DFT results

According to PBEsol on HSE06 geometries, C on O's site next to Y on Zr's site in monoclinic ZrO2 (P21/c) (charge 0, spin 1/2, on the O site with 3 Zr at a mean 2.09 Å, about C1 symmetry, nucleus: Zr with 7 O at 2.07 to 2.26 Å, 3.12 Å from the atom with the most spin) (remark: the isotropic part lacks core polarization) has a b(⁹¹Zr) (axial hf coupling, A∥ = a + 2b) of -1.19 MHz.
At the r²SCAN on HSE06 geometries level, a S dopant on an O site in ordered Hf0.5Zr0.5O2 (Pc, #7) (polar orthorhombic phase, Hf and Zr in alternate (001) planes, charge -1, spin 1/2, on the O site with 1 Hf and 2 Zr at a mean 2.11 Å, about C1 symmetry, nucleus: Zr with 7 O at 2.01 to 2.34 Å, 3.83 Å from the atom with the most spin) (remark: hardly checked against measurements for such a metal; the orbital term is left out, and may be large; the isotropic part lacks core polarization; in a test radical the isotropic part was over 25% off the all-electron value) shows a b(⁹¹Zr) (axial hf coupling, A∥ = a + 2b) of 0.94 MHz.